Task: estimate the r²SCAN result for hexagonal GaCuMn (P6₃/mmc).
Answer: lattice constant a 4.162 Å, lattice constant c 5.429 Å, density 7.675 g/cm³, mean distance to the nearest neighbour 2.507 Å, shortest distance from Cu to its first shell of neighbours 2.403 Å and longest distance from Cu to its first shell of neighbours 2.760 Å

Task: estimate the GGA-PBEsol result for tetragonal PdHfHg (P4/nmm).
Answer: lattice constant a 3.375 Å, lattice constant c 9.849 Å, density 14.37 g/cm³ and mean distance to the nearest neighbour 2.815 Å